We ran DFT-HSE06 on FeGeSe (P2₁/c) and found that its calculated minimum direct energy gap is 1.52 eV and its calculated band gap including spin-orbit coupling is 1.35 eV.
We ran r2SCAN+U shifted to the HSE06 gap on Sr2CoTaO6 (Fm-3m) and found that its static refractive index n(0) is 2.16, its electronic dielectric constant is 4.66, its real refractive index (589 nm) is 2.22, its constringence is 25, its direct absorption onset at α = 1 μm⁻¹ is 4.08 eV and its calculated absorption onset relative to the band gap is 0.11 eV.
When Na₂CaNpF₈ (I4̄m2) is calculated with DFT-r2SCAN, the first-neighbor distance r(Np–F) is 2.27 Å, the first-neighbor distance r(Ca–F) is 2.35 Å and the first-neighbor distance r(Na–F) is 2.40 Å.
We ran r2SCAN+rVV10 shifted to the HSE06 gap on Pb₄Sb₆S₁₃ (C2/m) and found that its refractive index at 589 nm in a direction 6° from the a axis is 3.72, its RI at 589 nm (close to the ab-plane normal) is 4.30 and its index of refraction along b at a wavelength of 589 nm is 5.19.
We ran DFT-r2SCAN on TiTa₂Cr (P4/mmm) and found that its maximum spin moment within an atomic sphere is 0.63 Bohr magnetons.
We ran DFT-r2SCAN on Fe₂TaSn (Fm3̄m) and found that its interband imaginary permittivity ε″ at 0.5 eV is 29, its interband imaginary permittivity ε″ at 0.75 eV is 24, its interband imaginary permittivity ε″ at 1 eV is 23, its interband imaginary permittivity ε″ at 1.25 eV is 21, its interband imaginary permittivity ε″ at 1.5 eV is 22 and its interband imaginary permittivity ε″ at 2 eV is 20.
When LaPt₂InSi (P4/nmm) is calculated with DFT-r2SCAN, the ε1 at 633 nm is 0.76 and the Im(ε) at 633 nm is 13.
When C₁₄H₁₄CuN₈O₁₂ (P1̄) is calculated with r2SCAN+rVV10, the modulus of rigidity is 9.4 GPa, the Young's modulus of elasticity is 25.0 GPa, the Poisson's ratio is 0.33, the mass per unit volume is 1.98 g cm⁻³, the inverse volume compressibility is 20.4 GPa and the Ranganathan–Ostoja-Starzewski anisotropy index is 6.1.
When La₆CrGe₂S₁₄ (P1) is calculated with DFT-HSE06, the calculated band gap is 1.9 eV.
When CrV₂S₄ (C2/m) is calculated with DFT-r2SCAN, the mean net atomic charge of Cr from Bader analysis is 1.37 e, the mean net atomic charge of V from Bader analysis is 1.43 e and the mean net atomic charge of S from Bader analysis is -1.06 e.
When NaCaI3 (P-6c2) is calculated with r2SCAN+rVV10, the modulus of the calcium nuclear quadrupole coupling e²Qq/h is 0.523 MHz, the highest-frequency Ca NQR line is 0.112 MHz, the principal component of the electric field gradient at the iodine site is -11.9 ×10²¹ V/m², the EFG asymmetry (I) is 0.23, the modulus of the iodine nuclear quadrupole coupling e²Qq/h is 198 MHz and the highest-frequency I NQR line is 58.7 MHz.
When ordered TiBr₀.₅Cl₁.₅ (Pmn2₁) is calculated with r2SCAN+U+rVV10, the first-neighbor distance r(Ti–Cl) is 2.55 Å and the first-neighbor distance r(Ti–Br) is 2.69 Å.
When Fe2SnBr6Cl2 (P-3) is calculated with r2SCAN+U+rVV10 shifted to the HSE06 gap, the static refractive index n(0) is 2.07, the electronic dielectric constant is 4.31, the real refractive index (589 nm) is 2.58, the birefringence in the long-wavelength limit is 0.002, the birefringence Δn at 589 nm is 0.201 and the direct absorption onset at α = 1 μm⁻¹ is 2.26 eV.
We ran DFT-r2SCAN on Sr₂RuGa₂ (C2/m) and found that its electronic density of states at the Fermi level N(EF) is 0.67 per eV per atom.
When BaCu₂Zn₅ (Immm) is calculated with DFT-r2SCAN, the modulus of the copper nuclear quadrupole coupling e²Qq/h is 2.69 MHz and the highest-frequency Cu NQR line is 1.52 MHz.
When MnVSe₄ (C2/m) is calculated with DFT-HSE06, the calculated band gap is 0.0 eV.
We ran DFT-r2SCAN on Ni3Zn5 (I4/mmm) and found that its interband imaginary permittivity ε″ at 0.5 eV is 130, its interband imaginary permittivity ε″ at 0.75 eV is 83, its interband imaginary permittivity ε″ at 1 eV is 32, its interband imaginary permittivity ε″ at 1.25 eV is 18, its interband imaginary permittivity ε″ at 1.5 eV is 15 and its interband imaginary permittivity ε″ at 2 eV is 11.
When PrPd₂Si₂ (I4/mmm) is calculated with DFT-r2SCAN, the bulk modulus B0 is 134 GPa.
When LaPd2Au3 (Imm2) is calculated with DFT-r2SCAN, the σ_abs/V for a small spherical nanoparticle in water at λ = 400–700 nm is 15 μm²/μm³ and the σ_abs/V for a small spherical nanoparticle in water at λ = 700–1350 nm is 3.4 μm²/μm³.
When WNi4 (I4/m) is calculated with DFT-r2SCAN, the σ_abs/V for a small spherical nanoparticle in water at λ = 400–700 nm is 7.5 μm²/μm³ and the σ_abs/V for a small spherical nanoparticle in water at λ = 700–1350 nm is 2.9 μm²/μm³.
When Ag₂MgPdF₆ (C2/m) is calculated with DFT-r2SCAN, the 4d-projected electron count per Ag site in the occupied bands is 9.9, the normalized first moment of the occupied Ag 4d projected density of states about the VBM is -1.16 eV, the 4d-projected electron count per Pd site in the occupied bands is 8.4, the normalized first moment of the occupied Pd 4d projected density of states about the VBM is -2.10 eV, the 2p-projected electron count per F site in the occupied bands is 5.7 and the normalized first moment of the occupied F 2p projected density of states about the VBM is -4.35 eV.
We ran r2SCAN+rVV10 on CsRbSe (Pnma) and found that its avg. Bader vol. (Cs) is 41.5 Å^3, its avg. Bader vol. (Rb) is 29.3 Å^3 and its avg. Bader vol. (Se) is 49.5 Å^3.
We ran DFT-r2SCAN on Y3Ni2B2N3 (I4/mmm) and found that its ΔHf is -1.4 eV per atom.
We ran r2SCAN+rVV10 on FeRuSb₆ (C2/m) and found that its atomic volume is 25 Å³ per atom.